With HSEsol, we obtain for a sheet of Cr2BrCl5 (remark: doubtful: it includes the strain energy of another functional's geometry) an energy of mixing from CrBr3 and CrCl3 as such sheets of 2.364 meV/atom.